First-principles data

rev-vdW-DF2 gives the ScI₃ adsorbate on the Al₃Sc(111) slab with mixed Al–Sc termination and a pre-existing adlayer of 3.4 CH₃CH(CH₂)CH₃ units per nm² (1.16 nm² of surface per periodic cell) (remark: the layer rearranges into a higher form than its reference, and a lower one may exist) a smallest bond length between Sc of the adsorbate and Al of the surface of 2.87 Å, a smallest bond length between I of the adsorbate and Sc of the surface of 2.92 Å and a maximum Sc-I bond length within the adsorbate of 2.80 Å.